Computed values

InGaAl2SeS5 in Pm, no. 6 by r2SCAN+D3(BJ) (remark: doubtful: it includes the strain energy of another functional's geometry) → mixing energy relative to InGaAl2Se6 and InGaAl2S6 in the Pm structure 9.509 meV per atom